Computed values

| Formula | Space group | System | Functional | Electron effective mass [m_e] |
|---|---|---|---|---|
| LuO$_{6}$SbZn$_{2}$ | C2/m, monoclinic | - | r²SCAN | 0.28 |
| CaCs$_{2}$S$_{4}$Zn$_{2}$ | C2/m, monoclinic | under uniaxial strain of +1% in the [010] direction | HSE06 | 0.29 |